DFT-PBEsol gives the Mn_{Ni} defect in NiAl in Cmmm, #65 (+1.6% equibiaxial strain parallel to (110), Mn doping level 25%) a unit-cell edge length a of 4.011 Å, a cell parameter along the b axis of 4.113 Å, a lattice parameter c of 2.909 Å, an average bond length at the dopant site (8 nearest neighbors) of 2.498 Å and a per-atom volume change ΔV/V0 of 0.120 %.
DFT-PBEsol gives the As_{Ge} defect (next to 2 Si and 2 Sn) in SnSi2Ge3 in I-4m2, #119 (1-in-15 doping, with +1% equibiaxial strain parallel to (001)) a unit-cell edge length a of 4.085 Å, a lattice parameter c of 17.11 Å, an average bond length at the dopant site (4 nearest neighbors) of 2.560 Å and a per-atom volume change ΔV/V0 of 0.016 %.
DFT-PBEsol predicts that the S_{Cl} defect (next to 2 K and 4 Rb) in K2RbCl3 in I4/mmm, #139 (1 of 15 replaced) has a unit-cell edge length a of 4.492 Å, a lattice parameter c of 19.03 Å, an average bond length at the dopant site (6 nearest neighbors) of 3.215 Å and a per-atom volume change ΔV/V0 of 0.547 %.
DFT-PBE gives an isolated sheet of In3GaSe3S a unit-cell edge length a of 3.971 Å, a cell parameter along the b axis of 6.888 Å and a height difference Δz between the highest and lowest atoms of 5.404 Å.
DFT-PBE gives the In_{Cd} defect in Pb3CdS4 in R-3m, #166 (1 of 4 replaced) a unit-cell edge length a of 4.163 Å, a lattice parameter c of 40.84 Å, an average bond length at the dopant site (6 nearest neighbors) of 2.849 Å and a per-atom volume change ΔV/V0 of 0.591 %.
DFT-PBE gives O substituting for N in zinc-blende GaN in F-43m (1 in 16) a unit-cell edge length a of 4.570 Å, an average bond length at the dopant site (4 nearest neighbors) of 2.055 Å and a per-atom volume change ΔV/V0 of 1.438 %.
DFT-r2SCAN gives the Zr_{Y} defect in YSc4N5 in I4/mmm, #139 (1 of 5 replaced) a unit-cell edge length a of 3.238 Å, a lattice parameter c of 22.83 Å, an average bond length at the dopant site (6 nearest neighbors) of 2.238 Å and a per-atom volume change ΔV/V0 of -1.149 %.
DFT-PBEsol gives Cs5RbCl6 in P-3m1, #164 a unit-cell edge length a of 4.832 Å, a lattice parameter c of 23.72 Å, a crystallographic density Dx of 3.333 g/cm³, a mean nearest-neighbor separation of 3.410 Å and a shortest nearest-neighbor distance of 3.317 Å.
DFT-r2SCAN gives SnGe2N4 in Pm a unit-cell edge length a of 8.194 Å, a cell parameter along the b axis of 3.193 Å, a lattice parameter c of 8.262 Å, a crystallographic density Dx of 5.580 g/cm³, a mean nearest-neighbor separation of 1.875 Å and a lattice parameter β (conventional cell) of 118.2 degrees.
DFT-PBE gives Mg4GeSiO8 in Ima2, #46 a unit-cell edge length a of 5.819 Å, a cell parameter along the b axis of 8.412 Å and a lattice parameter c of 11.72 Å.
DFT-PBEsol gives LuCuS2 in P3m1, #156 a unit-cell edge length a of 3.803 Å, a lattice parameter c of 5.997 Å, a crystallographic density Dx of 6.691 g/cm³, a mean nearest-neighbor separation of 2.362 Å and a shortest nearest-neighbor distance of 2.268 Å.
DFT-PBE predicts that an isolated sheet of HfZrSeS5 has a unit-cell edge length a of 3.660 Å, a cell parameter along the b axis of 5.145 Å, a mean nearest-neighbor separation of 2.389 Å, a height difference Δz between the highest and lowest atoms of 6.141 Å and a ⟨dNN⟩ for S of 2.329 Å.